| crystal | symmetry | case | method | remark | only stable defect charge [e] |
|---|---|---|---|---|---|
| diamond cubic Si | Fd-3m | Al on Si's site next to P on Si's site | HSE06 | shallow levels aren't counted | 0 |